Simulation summary

Sc6Ru5 [Immm] by r2SCAN => elongation ratio of the Wulff shape 1.04, ECS flatness 1.04, area fraction of the dominant facet family in the Wulff shape 18 %, average surface energy of the equilibrium crystal shape 1.752 J/m^2, E_f of a 5 nm nanoparticle -0.256 eV/atom, Wulff crystal sphericity 0.96
La3CuO6 [P2/m] by r²SCAN+U => elongation ratio of the Wulff shape 1.01, ECS flatness 1.26, area fraction of the dominant facet family in the Wulff shape 54 %, average surface energy of the equilibrium crystal shape 0.90 J/m^2, E_f of a 5 nm nanoparticle -2.912 eV/atom, Wulff crystal sphericity 0.885